{"compound": "H/Ge(001)-(2×1), H-covered everywhere but the reaction site", "system": "reaction SiH2* → Si* + H2(g) (elimination from an adsorbed fragment; the group's H leaves with one of its own H atoms) bridging the two atoms of one dimer (Ge and Ge), 2.56 nm² surface cell", "method": "r²SCAN+rVV10", "ZPE correction to the reaction energy, with separated products as the final state [eV]": -0.15}
{"compound": "amorphous SiO2 with 4.1 OH per nm²", "system": "reaction O-H* + CoCp(CO)2 → O-Co(CO)2* + CpH (CoCp(CO)2 = dicarbonyl(cyclopentadienyl)cobalt), 1.45 nm² cell, gas at 10 Pa", "method": "transition-state theory on r²SCAN+rVV10", "remark": "this method missed its lab check on sticking probabilities; a lower path may exist; one patch of a glass that a learned potential made; other bonds change too; the slab has a lower form", "Arrhenius E_a of the reaction from the adsorbed state at 250 °C [eV]": 2.00, "log10 of the prefactor of the reaction from the adsorbed state in s⁻¹ at 250 °C": 13.1, "decadic logarithm of the rate coefficient in s⁻¹ for reaction out of the adsorbed state at 250 °C": -6.2, "lg(k_rev/s⁻¹), T = 250 °C": 6.6, "log10 of the probability of reaction per gas-surface collision at 250 °C": -15.4}